Simulation summary

Formula, Space group, System, Functional, Remark, Result
Cs3H5Zn, "I4/mcm, no. 140", zinc-site lithium (Li(Zn)), r2SCAN with HSE06 band edges, further charges may be stable, (1+/1-) defect level above the top of the valence band 1.39 eV; (1+/1-) defect level below the bottom of the conduction band 2.32 eV
HfZrO4, Pc, "La on Hf's site next to La on Hf's site, an ordered alloy", HSE06, the host may rearrange around La_Hf–La_Hf(0); La_Hf–La_Hf(-2) can rearrange into a lower defect; La_Hf–La_Hf can rearrange into a lower defect, (0/2-) defect level above the top of the valence band 1.13 eV; (0/2-) defect level below the bottom of the conduction band 4.46 eV
Bi4Cu3La3, "I-43d, no. 220", bismuth-site tin (Sn(Bi)), r2SCAN+rVV10 with HSE06 band edges, -, (0/1-) defect level above the top of the valence band 0.10 eV; (0/1-) defect level below the bottom of the conduction band 0.44 eV
potassium orthostannate, "P-1, no. 2", hydrogen in an interstitial position (H(i)), DD-RSH-CAM, further charges may be stable, (1+/1-) defect level above the top of the valence band 5.28 eV; (1+/1-) defect level below the bottom of the conduction band 1.11 eV
Hf2N2O, "P1, no. 1", nitrogen interstitial (N(i)), r2SCAN with HSE06 band edges, further charges may be stable, (3+/1+) defect level above the top of the valence band 1.05 eV; (3+/1+) defect level below the bottom of the conduction band 2.12 eV; (1+/0) defect level above the top of the valence band 1.53 eV; (1+/0) defect level below the bottom of the conduction band 1.64 eV; (0/1-) defect level above the top of the valence band 1.55 eV; (0/1-) defect level below the bottom of the conduction band 1.62 eV
Ca2O4Ti, "Pnma, no. 62", calcium interstitial (Ca(i)), r2SCAN with HSE06 band edges, further charges may be stable, (2+/1+) defect level above the top of the valence band 4.51 eV; (2+/1+) defect level below the bottom of the conduction band 1.32 eV; (1+/0) defect level above the top of the valence band 5.25 eV; (1+/0) defect level below the bottom of the conduction band 0.58 eV
MgSnN2, I-42d, Pr on Mg's site, HSE06, 4f levels left out, (1+/0) defect level above the top of the valence band 2.15 eV; (1+/0) defect level below the bottom of the conduction band 0.03 eV
MgPd2PtO6, Cmmm, Li on Mg's site, r2SCAN with HSE06 band edges, -, (0/1-) defect level above the top of the valence band 0.01 eV; (0/1-) defect level below the bottom of the conduction band 0.48 eV
Cs2ZrF6, P-3m1, interstitial H, DD-RSH-CAM, -, (1+/1-) defect level above the top of the valence band 9.21 eV; (1+/1-) defect level below the bottom of the conduction band 4.09 eV
bixbyite In2O3, Ia-3, O vacancy, r2SCAN with HSE06 band edges, further charges may be stable, (2+/1+) defect level above the top of the valence band 2.37 eV; (2+/1+) defect level below the bottom of the conduction band 0.23 eV; (1+/0) defect level above the top of the valence band 2.56 eV; (1+/0) defect level below the bottom of the conduction band 0.03 eV
As22Ba13Si6Sn8, "I-42m, no. 121", "barium-site potassium (K(Ba)), crystallographic site 2a located at 0, 0, 0", r2SCAN+rVV10 with HSE06 band edges, -, (0/1-) defect level above the top of the valence band 0.03 eV; (0/1-) defect level below the bottom of the conduction band 1.15 eV
cubic Sc2O3, Ia-3, N on O's site next to Si on Sc's site, r2SCAN, -, (5+/4+) defect level above the top of the valence band -0.03 eV; (4+/3+) defect level above the top of the valence band 0.54 eV; (3+/2+) defect level above the top of the valence band 1.09 eV; (2+/1+) defect level above the top of the valence band 1.03 eV; (1+/0) defect level above the top of the valence band 1.42 eV; (0/2-) defect level above the top of the valence band 4.43 eV
AsRh2SbTi2, "Pm, no. 6", "rhodium vacancy (V(Rh)), crystallographic site 1a located at 0.24, 0, 1.0", HSE06, -, (1+/0) defect level above the top of the valence band 0.74 eV; (1+/0) defect level below the bottom of the conduction band 0.75 eV; (0/1-) defect level above the top of the valence band 0.75 eV; (0/1-) defect level below the bottom of the conduction band 0.74 eV; (1-/2-) defect level above the top of the valence band 1.07 eV; (1-/2-) defect level below the bottom of the conduction band 0.42 eV
indium orthoniobate, "C2/m, no. 12", "oxygen-site chlorine (Cl(O)), 4i site at (0.13, 0, 0.99)", HSE06, -, (1+/0) defect level above the top of the valence band 3.78 eV; (1+/0) defect level below the bottom of the conduction band 1.27 eV
Ag2ZnSiTe4, I-4, Si vacancy, r2SCAN+rVV10 with HSE06 band edges, further charges may be stable, (2-/3-) defect level above the top of the valence band 1.19 eV; (2-/3-) defect level below the bottom of the conduction band 0.37 eV
tellurium, "R-3, no. 148", vacancy (V(Te)), r2SCAN+rVV10 with HSE06 band edges, -, (0/2-) defect level above the top of the valence band 0.33 eV; (0/2-) defect level below the bottom of the conduction band 0.56 eV